{"formula": "Cd1 In1 Li1 Se3", "sg": "No. 8", "case": "under biaxial strain of -1.2% in the (001) plane", "xc": "r²SCAN+D4", "relative permittivity εr (electronic contribution, averaged over directions)": 5.724, "mean long-wavelength refractive index": 2.392}
{"formula": "Y6LuScO2", "sg": "Fm-3m", "xc": "HSEsol", "mean density of states in a window of roughly ±0.2 eV centred on EF [states/eV per atom]": 1.063}